Computed values

bare ruthenium(0001), reaction C9H22NO3Si* → C9H21NO3Si + H* at a full inhibitor layer of (3-aminopropyl)triethoxysilane (bound by APTES → SiC9H22NO3* + ½ H2; 1.3 per nm²), cell footprint 1.57 nm² by transition-state theory on r²SCAN+rVV10 (remark: this method missed its lab check on layers' densities and losses) => Arrhenius activation energy Ea,f of the forward step, T = 250 °C 0.40 eV, log₁₀(Af/s⁻¹) at 250 °C 13.4, log10[k₊ (s⁻¹)] for the forward reaction at 250 °C 9.6, log10 kr (reverse reaction, kr in s⁻¹) at 250 °C 5.4, Arrhenius activation energy of the gaseous product's desorption step, 250 °C 3.60 eV, log10 of the prefactor of desorption of the gaseous product in s⁻¹ at 250 °C 22.7
amorphous Al2O3 surface with an OH density of 7.2 nm⁻², reaction C7H18NO3Si* + H* → C7H19NO3Si at a full inhibitor layer of (3-aminopropyl)triethoxysilane (bound by APTES + H* → SiC7H18NO2* + C2H6O; 0.9 per nm²), cell footprint 1.11 nm² by transition-state theory on r²SCAN+rVV10 (remark: this method missed its lab check on layers' densities and losses; one patch of a glass that a learned potential made; the slab has a lower form) => Arrhenius activation energy Ea,f of the forward step, T = 250 °C 0.71 eV, log₁₀(Af/s⁻¹) at 250 °C 13.1, log10[k₊ (s⁻¹)] for the forward reaction at 250 °C 6.2, log10 kr (reverse reaction, kr in s⁻¹) at 250 °C 11.5, Arrhenius activation energy of the gaseous product's desorption step, 250 °C 1.88 eV, log10 of the prefactor of desorption of the gaseous product in s⁻¹ at 250 °C 19.7